1. gas-phase reaction Ti(C5Me5)(OEt)3 → Ti(C5Me5)(OEt)2 + OEt: a collision-limit estimate on PBE0-D3(BJ) (remark: not checked against measurements) upper bound on log10(k∞/s⁻¹) at 200 °C -16.8, upper bound on log10(k∞/s⁻¹) at 300 °C -10.2, upper bound on log10(k∞/s⁻¹) at 400 °C -5.6
2. gas-phase reaction SeH(NEt2) → SeH + NEt2: a collision-limit estimate on PBE0-D3(BJ) (remark: not checked against measurements) upper bound on log10(k∞/s⁻¹) at 200 °C -2.9, upper bound on log10(k∞/s⁻¹) at 300 °C 0.8, upper bound on log10(k∞/s⁻¹) at 400 °C 3.3